* underdense amorphous InGaZnO4 of density 5.24 g/cm³, Ga atom (bonded to 4 O; 1.90 Å from the defect) at an O vacancy (charge +2; the missing O was bonded to 1 In and 2 Ga; nearest metals Ga at 1.9 Å, Ga at 2.0 Å, In at 2.6 Å, In at 3.0 Å and Zn at 3.5 Å): DFT-r2SCAN (remark: not checked against measurements; a learned potential made the glass; without the cell's charged background, about 0.2 eV higher per unit of positive charge; with the core hole its sign may differ) initial-state chemical shift of the Ga 1s binding energy from its mean in the defect-free film 0.27 eV, initial-state Ga 1s core-level shift (CLS) from the same atom's binding energy in the pristine structure 0.32 eV
* am-Ga2O3, Ga atom (bonded to 4 O; 3.99 Å from the defect) at interstitial H (charge -1; as a hydroxyl; nearest metals Ga at 2.4 Å, Ga at 2.4 Å, Ga at 2.5 Å, Ga at 2.8 Å and Ga at 3.2 Å): DFT-r2SCAN (remark: not checked against measurements; a learned potential made the glass; metals trap two of the electrons, and in HSE06 such forms are almost never as stable as charge +1; includes a lasting rearrangement of the glass; without the cell's charged background, about 0.2 eV higher per unit of positive charge; with the core hole its sign may differ) initial-state chemical shift of the Ga 1s binding energy from its mean in the defect-free film -0.01 eV, initial-state Ga 1s core-level shift (CLS) from the same atom's binding energy in the pristine structure 0.07 eV
* amorphous mixed oxide of indium, gallium and zinc in the atomic proportions 1:1:2, Ga atom (neighbours O at 1.85, 1.86, 1.87 and 1.90 Å; nearest metal Zn at 2.85 Å; 2.44 Å from the defect) at interstitial H (charge +1; as a hydroxyl; nearest metals Ga at 2.4 Å, Zn at 2.6 Å, Zn at 2.8 Å, Ga at 2.8 Å and In at 3.0 Å): DFT-r2SCAN (remark: not checked against measurements; a learned potential made the glass; without the cell's charged background, about 0.2 eV higher per unit of positive charge; with the core hole its sign may differ) initial-state chemical shift of the Ga 1s binding energy from its mean in the defect-free film 0.24 eV, initial-state Ga 1s core-level shift (CLS) from the same atom's binding energy in the pristine structure 0.42 eV
* amorphous mixed oxide of indium, gallium and zinc in the atomic proportions 1:2:1, Ga atom (bonded to 5 O; 3.93 Å from the defect) at interstitial H (charge +1; as a hydroxyl; nearest metals In at 2.5 Å, Ga at 2.5 Å, In at 2.6 Å, Ga at 3.0 Å and Ga at 3.0 Å): DFT-r2SCAN (remark: not checked against measurements; a learned potential made the glass; includes a lasting rearrangement of the glass; without the cell's charged background, about 0.2 eV higher per unit of positive charge; with the core hole its sign may differ) initial-state chemical shift of the Ga 1s binding energy from its mean in the defect-free film 0.22 eV, initial-state Ga 1s core-level shift (CLS) from the same atom's binding energy in the pristine structure -0.01 eV
* amorphous Ga-Zn oxide (Ga:Zn = 1:2), Ga atom (bonded to 4 O; 3.77 Å from the defect) at an O vacancy (charge +2; the missing O was bonded to 1 Ga and 3 Zn; nearest metals Ga at 2.1 Å, Zn at 2.2 Å, Zn at 2.4 Å, Zn at 3.1 Å and Zn at 3.1 Å): DFT-r2SCAN (remark: not checked against measurements; a learned potential made the glass; without the cell's charged background, about 0.2 eV higher per unit of positive charge; with the core hole its sign may differ) initial-state chemical shift of the Ga 1s binding energy from its mean in the defect-free film 0.58 eV, initial-state Ga 1s core-level shift (CLS) from the same atom's binding energy in the pristine structure 0.18 eV
* amorphous In-Ga-Zn oxide (In:Ga:Zn = 1:4:1), Ga atom (with a share of the trapped electrons; neighbours O at 1.91, 1.99, 2.05 and 2.06 Å; nearest metal Ga at 2.51 Å; 1.42 Å from the defect) at an O vacancy (charge 0; the missing O was bonded to 3 Ga; nearest metals Ga at 1.4 Å, Ga at 1.6 Å, Ga at 2.1 Å, Ga at 2.8 Å and Ga at 3.4 Å): DFT-r2SCAN (remark: not checked against measurements; a learned potential made the glass; with the core hole its sign may differ) initial-state chemical shift of the Ga 1s binding energy from its mean in the defect-free film 0.03 eV, initial-state Ga 1s core-level shift (CLS) from the same atom's binding energy in the pristine structure 0.36 eV
* amorphous mixed oxide of indium, gallium and zinc in the atomic proportions 1:3:2, Ga atom (bonded to 4 O; 3.95 Å from the defect) at an O vacancy (charge 0; the missing O was bonded to 1 In, 1 Ga and 2 Zn; nearest metals Ga at 1.4 Å, Zn at 1.4 Å, In at 2.5 Å, Zn at 2.7 Å and Zn at 3.4 Å): DFT-r2SCAN (remark: not checked against measurements; a learned potential made the glass; with the core hole its sign may differ) initial-state chemical shift of the Ga 1s binding energy from its mean in the defect-free film 0.17 eV, initial-state Ga 1s core-level shift (CLS) from the same atom's binding energy in the pristine structure 0.01 eV